RPBE//rev-vdW-DF2 run on the reaction Ir(MeCp)* → Ir* + (MeCp)* on Ir(211) (remark: this method puts whole depositions too far uphill) finished: reaction energy with each species adsorbed separately = 0.18 eV
r2SCAN+rVV10//rev-vdW-DF2 run on elementary step MoO₂(C₂H₅)F* + * → MoO₂(C₂H₄)F* + H* on Mo(110) (remark: this method puts whole depositions too far uphill) finished: reaction energy with each species adsorbed separately = -0.96 eV
RPBE//rev-vdW-DF2 run on the reaction NH2* → NH* + H* on W(110) (remark: not checked against measurements) finished: reaction energy with each species adsorbed separately = -0.89 eV
r2SCAN+rVV10//rev-vdW-DF2 run on elementary step CH₃C(CH₃)N* + * → CH₃C(CH₂)N* + H* on Co(0001) (remark: not checked against measurements) finished: reaction energy with each species adsorbed separately = -0.24 eV
r2SCAN+rVV10 run on otherwise hydrogen-terminated Si(110) surface, reaction SiH3* + H* → SiH2* + H2(g) (elimination from an adsorbed fragment; the group's H leaves with the other site's H) at two bonded surface atoms (Ge-SiH3 and Ge-H), 1.25 nm² cell (remark: not checked against measurements; the path's product lies well above the lowest) finished: reaction energy ΔE_r to the isolated products = 2.00 eV, energy of reaction to the adsorbed products (desorption not included) = 1.93 eV, desorption energy of the gaseous product = 0.07 eV
rev-vdW-DF2//r2SCAN+rVV10 run on clean Si(001)-(2×1) surface, reaction SiHCl3(g) → SiCl3* + H* (dissociative adsorption) at neighbouring atoms of two dimers in one row (bare Si and bare Si), 2.36 nm² cell (remark: not checked against measurements; the path was followed in a higher electronic state) finished: energy of the product relative to the separated reactants = -2.02 eV
optB88-vdW//rev-vdW-DF2 run on the reaction CHC(CF3)O* → CC(CF3)O* + H* on Ru(0001) (remark: not checked against measurements) finished: reaction energy with each species adsorbed separately = -0.11 eV
r2SCAN+rVV10//rev-vdW-DF2 run on reaction CH₂CCHC* + O* → CHCCHC* + OH* on the Rh(111) surface (remark: not checked against measurements; the slab's lower magnetic state isn't used) finished: reaction energy with each species adsorbed separately = 0.22 eV